Si dangling bond (backed by two Si and one O) with added H near the interface of HfO2/SiO2 on Si(001) (model 2), at a depth of 0.6 Å in Si, measured from interface 1 between its upper (001) face and SiO<sub>2</sub> by HSE06 (remark: one site in one model; a lower structure may be missing; this method missed its lab check) → E<sub>b</sub> (positive if bound) vs. H_i at a depth of 6.5 Å in Si, at E<sub>F</sub> = E<sub>v</sub>(Si) 2.00 eV, H binding energy referenced to an interstitial site 6.5 Å inside the Si (Fermi level at the center of the Si bandgap, positive if favorable) 2.81 eV, H binding energy referenced to an interstitial site 6.5 Å inside the Si (Fermi energy at the CBM of Si, positive if favorable) 2.58 eV